Q: What does r²SCAN give for Be$_{15}$Ge$_{16}$SbP$_{32}$ (P$\bar{4}$, no. 81)?
A: The ρ is 3.50 g/cm^3, the E$_{hull}$ (compound itself excluded from the hull) is 54 meV/atom, the E$_{coh}$ is 3.86 eV atom⁻¹ and the DOS at the Fermi level is 0.09 per eV per atom.